Simulation summary

r2SCAN predicts that SnGe2Si2 (space group Imm2) has a calculated VBM–CBM gap of 0.2 eV.

HSE06 gives WTiPd4 (space group P4/mmm) (remark: doubtful: it includes the strain energy of another functional's geometry) an E_f of -0.3 eV/atom.

PET-MAD-S 1.6 (machine-learned potential) gives In6N2P3As (space group P3m1) a bulk modulus K of 77 GPa.

SCAN predicts that cristobalite-type PNO (space group I212121) (-1% biaxial strain parallel to (010)) has a calculated direct gap E_g,dir of 6.225 eV.

LDA gives kesterite Ag2ZnGeSe4 (remark: doubtful: the gap is so narrow that the bands may be crossed or inverted) a calculated VBM–CBM gap of 0.1 eV.

PBEsol predicts that SrSn2 (space group P-3m1) (remark: doubtful) has a phonon-limited in-plane resistivity ρ_ab at 300 K of 50.62 μΩ-cm, an e-ph resistivity at 300 K (I ∥ c) of 124.4 μΩ-cm, an electron-phonon coupling constant λ of 0.205 and an electron mean free path λ (300 K) of 16.60 nm.

HSE06 gives InGa2AlSb4 (space group P-42m) (-1% biaxial strain in the (001) plane) a calculated direct gap E_g,dir of 0.835 eV, an E_strained − E_unstrained of 1.627 meV per atom and an average in-plane stress (σ_xx + σ_yy)/2 (tensile > 0) of -0.865 GPa.

r2SCAN gives GaAsO4 (space group I-4) (remark: without LO-TO splitting) a highest phonon wavenumber at q = 0 (without LO–TO splitting) of 921 cm^-1.